Simulation summary

K5H4F (R-3m) by DFT-PBEsol => calculated lowest direct bandgap 3.496 eV